Computed values

conversion of the ring species cyclo[CCH$_2$CH$_2$CHCHCH$_2$CH$_2$CH]* to cyclo[CCCH$_2$CH$_2$CHCHCH$_2$CH$_2$]* with release of H* onto Ru(0001) | RPBE//rev-vdW-DF2 | activation barrier from the adsorbed reactant 0.06 eV